When Mg4GaSn5 (P4/mmm) (+1% uniaxial strain along [110]) is calculated with DFT-r2SCAN, the mean strain normal to the load axis is -0.407 %.